DFT results

We ran HSE06 on r2SCAN geometries on a Zn atom (neighbours O at 1.95, 1.98, 1.98 and 1.99 Å; H at 1.94 Å; nearest metal Ga at 2.95 Å; 1.94 Å from the defect) at interstitial H (charge 0; as H on metal; nearest metals Zn at 1.8 Å, Zn at 1.9 Å, Ga at 2.5 Å, Zn at 2.8 Å and Ga at 3.2 Å) in a-InGaZnO₄ (cooling rate 3 K/ps) (remark: a learned potential made the glass; the structure isn't a minimum in HSE06; the isotropic part lacks core polarization; this form is never the stable one in HSE06) and found that its isotropic ⁶⁷Zn hyperfine coupling is -27.1 MHz, its principal ⁶⁷Zn hyperfine value (smallest in size) is -15.2 MHz, its principal ⁶⁷Zn hyperfine value (middle in size) is -30.1 MHz and its principal ⁶⁷Zn hyperfine value (largest in size) is -36.0 MHz.